## wurtzite AlN, substitutional palladium on the aluminum site (Pd_Al), atoms exchanged with reservoirs of the pure elements
r2SCAN with HSE06 band edges results
remark: not checked against measurements
formation energy with the Fermi level at midgap: 7.34 eV
q minimizing the formation energy E_f(q) at EF = Eg/2 above the VBM: -1 e

## rock salt AlN with Mg on 4.17% of the cation sites and Sn on 4.17% of the cation sites, stress-free, one quasi-random Al44Mg2Sn2N48 cell
r2SCAN+rVV10 results
effective coordination of Al atoms: 5.9
mean bond length around Al: 2.027 Å
effective coordination of Sn atoms: 6.0
mean bond length around Sn: 2.108 Å
effective coordination of Mg atoms: 6.0
mean bond length around Mg: 2.120 Å

## InGaZnO4 in the amorphous phase, O atom (bonded to 2 Ga and 1 Zn; 3.37 Å from the defect) at an O vacancy (charge +2; the missing O was bonded to 2 In and 1 Zn; nearest metals In at 2.0 Å, In at 2.1 Å, Zn at 2.8 Å, Zn at 3.5 Å and Ga at 3.6 Å)
DFT (r2SCAN) results
remark: such values missed their lab check; a learned potential made the glass; includes a lasting rearrangement of the glass
¹⁷O quadrupolar coupling constant C_Q: 5.64 MHz
asymmetry parameter of the nuclear quadrupole interaction: 0.60

## tetragonal BaTiO3 (space group P4mm), substitutional zinc on the titanium site (Zn_Ti)
hybrid DFT (HSE06) results
remark: the perfect host is probably unstable at 0 K; this charge state isn't settled
shortest Zn–O separation, defect charge +2: 1.86 Å
Δr(Zn) from the lattice site, q = +2: 0.78 Å
shortest Zn–O separation, defect charge +1: 1.86 Å
Δr(Zn) from the lattice site, q = +1: 0.52 Å
shortest Zn–O separation, defect charge -2: 2.09 Å
Δr(Zn) from the lattice site, q = -2: 0.02 Å